[HSE06] AgBa2O2I (#166): calculated E_g^dir = 3.924 eV
[HSE06] Ga2SiTe (#122), +1% uniaxial strain along [001]: calculated E_g^dir = 1.617 eV